First-principles data

r²SCAN+rVV10 run on Mo(110), with half a layer of O in threefold hollows (2×1), surface Mo atom (bonded to O and 10 Mo, and to O of the adsorbate; 1.1 Å below the adsorbate-free surface's top heavy atom) beside intact adsorbed CF3COOH, coverage 0.89 per nm² (remark: at best metastable, as a reacted form is lower) finished: bond length Mo-O = 2.04 Å, shortest bond length Mo-Mo = 2.61 Å, longest bond length Mo-Mo = 3.17 Å, bond length Mo-O (to the adsorbate) = 2.28 Å